First-principles data

Q: What does harmonic transition-state theory on rev-vdW-DF2 give for *N2H4 + *CH3O → *CH3OH + *NH2NH on the mixed Hf/N-terminated HfN(100) surface (remark: this method missed its lab check on barriers)?
A: The common logarithm of the rate constant of the back reaction in s⁻¹ per site, at 300 °C and unit coverages is 12.2.